Simulation summary

| Formula | Symmetry | System | Functional | Density of states within about 0.4 eV of the Fermi level [states/eV per atom] |
|---|---|---|---|---|
| Ba6GaSb2 | P31m | - | HSE06 | 0.850 |
| Rh3Sn | P63/mmc | neutral Sn-on-Rh antisite, 24-atom cell | HSE06 | 0.501 |